## rhombohedral ordered Sc0.625Al0.375N (space group R-3m), C_N (site 3 of 4), 4.17% C
HSE06 results
remark: doubtful
cell spin magnetic moment: 0.333 μB
largest on-site spin moment: 0.122 μB